Mg2La2Ag2SiGe3 (C2) by HISS+SOC -> near-Fermi-level density of states (DOS, window half-width ≈ 0.4 eV) 0.338 states/eV per atom, enthalpy of mixing ΔH_mix from the I-4m2 end members MgLaAgSi2 and MgLaAgGe2 1.461 meV/atom
Rb2LiTlI4 (P2/m) by DFT (LDA) -> m_h* (harmonic average over directions) 0.806 m₀, isotropic shear modulus μ (Hill approximation) 7.65 GPa, modulus of elasticity (Hill average) 20.14 GPa, Poisson's ratio (Hill) 0.317, longitudinal wave speed c_L in a polycrystal 2.430 km/s
HfTiS2Se2 (P-3m1) by SG4 -> calculated bandgap energy 0.00 eV
AgO (I41/a) by DFT-HSE06 -> calculated direct gap E_g,dir 1.108 eV
RhCu5 (Cmmm), under +1.8% shear between [100] and [001] by DFT-PBEsol (remark: without LO-TO splitting) -> highest phonon wavenumber at q = 0 (without LO–TO splitting) 263 cm^-1
TlInZnSiTe4 (I222) by SevenNet-l3i5 (machine-learned potential) (remark: without LO-TO splitting) -> highest phonon wavenumber at q = 0 (without LO–TO splitting) 326 cm^-1
InAlO3 (P21/m) by DFT-PBEsol -> CBM effective mass 0.32 m₀
BaCaAu4Si4 (Cmmm) by TM -> near-Fermi-level density of states (DOS, window half-width ≈ 0.4 eV) 0.333 states/eV per atom, enthalpy of mixing ΔH_mix from the I4/mmm end members CaAu2Si2 and BaAu2Si2 13.20 meV/atom
Sr3Lu4O9 (R32), in the Ba3Lu4O9 lattice by r2SCAN+D3(BJ)-ATM -> calculated direct gap E_g,dir 3.406 eV
Cu2InGaSe3S (P1) by DFT-HSE06 (remark: without LO-TO splitting) -> highest phonon wavenumber at q = 0 (without LO–TO splitting) 323 cm^-1
Hf2TaSn (Ama2) by DFT-r2SCAN -> near-Fermi-level density of states (DOS, window half-width ≈ 0.4 eV) 1.078 states/eV per atom, maximum zone-centre vibrational frequency of the computational cell 210.8 cm^-1, enthalpy of mixing ΔH_mix from the Pm-3n end members Hf3Sn and Ta3Sn 46.63 meV/atom
V2Pt3Zn (P4/mmm), -1.5% [001] uniaxial strain by SevenNet-l3i5 (machine-learned potential) -> elastic strain energy 1.425 meV/atom, σ_uniaxial (tensile > 0) -2.146 GPa
As4Se5 (P21/m) by DFT (LDA) -> calculated direct gap E_g,dir 0.962 eV
VClBr3 (Pmn21), at 1 GPa by HSE06+D3(BJ) -> largest single-site spin moment (m_max) 0.956 μB
Al2In2PAsSb2 (Fmm2), -2% [100] uniaxial strain by PET-OMat-S (machine-learned potential) (remark: without LO-TO splitting) -> highest phonon wavenumber at q = 0 (without LO–TO splitting) 363 cm^-1
TaIr (P4/mmm), +1.5% uniaxial strain along [100] by DFT-HSE06 -> lowest ω_opt(Γ) (< 0 if imaginary) 122.1 cm^-1
PdNiIn2 (Fm-3m) by DFT-r2SCAN -> bulk modulus 135 GPa
Ba3Sr3AsP2Br3 (Cm) by PBEsol+D3(BJ) (remark: doubtful) -> m_h* (harmonic average over directions) 0.717 m₀
BeZnS2 (R3m), +0.8% biaxial strain in the (0001) plane by DFT-r2SCAN -> elastic strain energy 1.145 meV/atom, mean in-plane stress (negative in compression) 1.446 GPa
BeZnSe2 (P-4m2) by DFT-HSE06 -> calculated direct gap E_g,dir 3.531 eV
Cu2CdSiSSe3 (Cm) by PET-OMat-S (machine-learned potential) -> Debye temperature derived from elastic moduli 262.9 K
NbNiSi2 (P4/nmm) by PET-OMat-S (machine-learned potential) -> volume per atom 13.9 Å³ per atom
ordered HgSe0.125Te0.875 (P-42m) by PET-MAD-S 1.6 (machine-learned potential) -> bulk modulus 39 GPa
Ca3BBiO3 (P63/mmc) by AM05 -> mean electronic dielectric constant ε_∞ 6.152, directionally averaged long-wavelength refractive index 2.480, birefringence (n_e − n_o) -0.170